Calculations on I4/mmm Ca4Sb2O(001) on I41/amd ZrSiO4(110) with r²SCAN+rVV10 with HSE06 band edges yield an Ev(Ca4Sb2O) - Ev(ZrSiO4) of 5.46 eV and an Ec(Ca4Sb2O) - Ec(ZrSiO4) of 0.33 eV.